Computed values

Task: estimate the r2SCAN+rVV10 result for Al in place of Hf paired with a vacancy of O at the head-to-tail 90° domain wall on (011) in polar orthorhombic (Pca21) Hf0.5Zr0.5O2 (a twin that exchanges b and c, by the operation (a,c,b), cations ordered in planes that alternate along a, charge +1, defect at (0, 0, 0) and (0.25, -0.25, -0.25) of the non-polar parent's cell, 3-fold O site, one defect per 75 Å² of wall).
Answer: shortest bond of Al (at its best place at the wall) 1.80 Å, Bader charge of Al (at its best place at the wall) 2.58 e, shortest bond of Al (in its preferred domain) 1.86 Å and Bader charge of Al (in its preferred domain) 2.59 e

Task: estimate the r2SCAN+rVV10 result for Al impurity replacing Hf at the 180° DW on (010) in the polar o-phase (Pca2_1) of HfO2 (with the tetragonal pattern reversed and the polar layers in register, which is locally Pbca, at +1% biaxial strain across the polar axis, charge -1, defect at (0, 0, 0) of the non-polar parent's cell, one defect per 53 Å² of wall).
Answer: shortest bond of Al (at its best place at the wall) 1.90 Å, Bader charge of Al (at its best place at the wall) 2.59 e, shortest bond of Al (in its preferred domain) 1.90 Å and Bader charge of Al (in its preferred domain) 2.59 e